Calculated properties

formula & space group & system & method & remark & formation energy [eV] \\
\hline
PbSi2C3 & P63mc & neutral C vacancy defect (next to 4 Si), supercell size: 36 atoms, reference: pure elements & SevenNet-0+D3(BJ) (machine-learned potential) & - & 2.08 \\
pyrochlore cadmium pyrotantalate & - & neutral O vacancy defect (4-fold site), supercell size: 44 atoms, reference: pure elements & MACE-MPA-0 (machine-learned potential) & - & 4.15 \\
Ti3W3C5 & Cm & neutral Ti vacancy defect (site 1 of 2), supercell size: 33 atoms, reference: pure elements & r2SCAN+SOC & doubtful: it includes the strain energy of another functional's geometry & 4.82 \\
Cu3TeS3Cl & R3m & neutral Te vacancy defect, supercell size: 32 atoms, reference: pure elements & DFT (PBEsol) & - & 1.74 \\
TiHf2C2N & I4mm & neutral C vacancy defect (next to 5 Hf and 1 Ti), supercell size: 30 atoms, reference: pure elements & DFT (PBEsol) & - & 1.23 \\
ordered CdS0.8Se0.2 & R3m & neutral interstitial S, supercell size: 30 atoms, reference: pure elements & DFT (r2SCAN) & - & 1.48 \\
TiMoN2 & P-6m2 & neutral Ti vacancy defect, supercell size: 36 atoms, reference: pure elements & DFT-LDA & - & 3.03 \\
R8 germanium & - & neutral interstitial H, (0001) biaxial strain ε = +1%, 32-atom cell, relative to the pure elements & PET-MAD-S 1.6 (machine-learned potential) & - & 0.42 \\